Computed values

compound  space group  system  theory  result
KSbTe2  P4mm, No. 99  -  PET-OMat-S (machine-learned potential)  lowest optical phonon at the zone centre (negative if imaginary) -93.53 cm⁻¹
intermetallic NiAuBi3  P2_1/m, No. 11  -  MACE-MPA-0 (machine-learned potential)  lowest optical phonon at the zone centre (negative if imaginary) 29.67 cm⁻¹
AlGa3P2Sb2  Cmm2, No. 35  +4.5% strain applied along the [001] axis  HSE06  lowest optical phonon at the zone centre (negative if imaginary) 73.48 cm⁻¹
orthorhombic MgSiN2  Pna21  +2.25% biaxial strain in the (100) plane  PBEsol  lowest optical phonon at the zone centre (negative if imaginary) 206.3 cm⁻¹; mean electronic relative permittivity 4.490; long-wavelength refractive index (mean over directions) 2.119